Calculated properties

compound  space group  system  method  remark  result
rhodium monosilicide (RhSi)  #62  interstitial chlorine (Cl(i)) diffusion, resting state: Cl_Si + kicked-out Si  r2SCAN+rVV10 on rescaled r2SCAN geometries  not checked against measurements; the small cell strains the saddle, raising its energy; one hop wasn't confirmed by a DFT saddle, so a barrier may be higher  [010] migration barrier ΔE_mig without zero-point vibrational energy (ZPVE) 1.22 eV; diffusion barrier along [010] with r2SCAN zero-point correction 1.21 eV
molybdenum mononitride (MoN)  #62  interstitial bromine (Br(i)) diffusion, resting state: Br_N + kicked-out N  r²SCAN  not checked against measurements; the small cell strains the interstitial, raising its energy; the small cell strains the saddle, raising its energy; the barrier along one axis is at rougher settings; one hop wasn't confirmed by a DFT saddle, so a barrier may be higher; a lower path may have been missed  [010] migration barrier ΔE_mig without zero-point vibrational energy (ZPVE) 4.83 eV; migration energy E_m along [010] including zero-point energy 4.81 eV